Computed values

Within r2SCAN ΔSCF on r2SCAN+rVV10 geometries, a Ta atom (bonded to 5 Cl, and to O of the surface) of intact adsorbed TaCl5 on β-Si₃N₄(0001) slab terminated by 6.0 OH and 6.0 NH per square nanometer of surface (at a coverage of 0.67/nm²) (remark: not checked against measurements; the surface is metastable, as it has a lower form; a bond of the surface opens; less sure for a transition metal in a compound) is found to have an initial-state component of the Ta 4f7/2 binding energy shift with respect to Ta coordinated by 5 Cl atoms in gaseous TaCl₅ of -0.47 eV.
Within r2SCAN ΔSCF on r2SCAN+rVV10 geometries, a Ta atom (in Cl4Ta; bonded to 4 Cl, and to O of the surface) of the adsorbed product of the step O-H* + TaCl5 → O-TaCl4* + HCl on hydroxyl-covered hexagonal La₂O₃(0001) bearing 10.0 OH groups per square nanometer (at a coverage of 0.83/nm²) (remark: not checked against measurements; one of several forms of this termination; the surface is metastable, as it has a lower form; the product may have lower forms; less sure for a transition metal in a compound) is found to have an initial-state component of the Ta 4f7/2 binding energy shift with respect to Ta coordinated by 5 Cl atoms in gaseous TaCl₅ of -1.84 eV.